According to HSE06, the (10-10) surface of Fe2PtNi [R-3m] (6.0 Å film) (remark: doubtful: it includes the strain energy of another functional's geometry) has a γ_surf of 1.7 J/m^2.
According to HISS, the (11-20) face of MoRu7 intermetallic [P-6m2] (4.1 Å thin film) has a calculated band gap of 0.0 eV.
According to LDA, the (11-20) face of LaIrAl2 intermetallic [R3m] (6.5 Å thin film) has a workfunction of 3.9 eV.
According to r2SCAN, a carbon atom occupying a phosphorus lattice site (C_P) in strontium palladium phosphide (SrPd3P) [Pm] (on 1 of 6 sublattice sites) has an a-axis lattice constant of 4.375 Å, a b of 4.357 Å, a cell parameter along the c axis of 4.843 Å, a doped-site bond distance d_avg, averaged over the 6 nearest neighbours of 2.120 Å and a ΔV/V (per-atom volumes) of -2.316 %.
At the BLYP level, the (010) face of barium strontium zinc phosphide (BaSrZnP2) [Cmc21] (8.3 Å thin film) shows an electron affinity χ of 0.6 eV.
At the rVV10 level, a sulfur atom occupying a chlorine lattice site (S_Cl) (site 4 of 4) in Cl8NW2 [P-1] (on 1 of 24 sublattice sites) (remark: doubtful: the average over energy may be far from the value at the Fermi level itself, and can even change the other way) shows an electronic density of states near the Fermi level (within about 0.4 eV) of 0.481 states/eV per atom.
According to PBEsol+SOC, the (001) surface of Pd2Ni [I4/mmm] (16.3 Å film) has a total magnetic moment per atom of 0.5 μB/atom.
At the vdW-DF-cx level, Mn substituting for Si in Nb3Si2 [P4/mbm] (1 in 12) shows an electronic density of states near the Fermi level (within about 0.4 eV) of 0.591 states/eV per atom, a DOS spin polarization near EF of -6.83 %, a total spin moment per cell of 1.691 μB and a highest spin moment of any atom of 1.860 μB.
According to PBEsol, MgScPt intermetallic [P-62m] has a ΔHf of -0.8 eV atom⁻¹.
At the PBEsol level, MnPd10 intermetallic [C2/m] shows a minimum nearest-neighbour distance of 2.692 Å.
According to r2SCAN, alpha-molybdenum diboride [P6/mmm] has an a-axis lattice constant of 3.019 Å and a cell parameter along the c axis of 3.320 Å. As measured, it has a = 3.05, c = 3.113 Å (AlB2 type).
According to MACE-MPA-0 (machine-learned potential), Ge substituting for Ga in FeCo2Ga [Fm-3m] (1 in 8) has a ΔE_sub of 0.2 eV.